According to DFT-HSE06, K₃Pr₂S₆Y (No. 12) (remark: doubtful: it includes the strain energy of another functional's geometry) has an energy of mixing from KPrS2 and KYS2 in the R-3m structure of 3.021 meV/atom.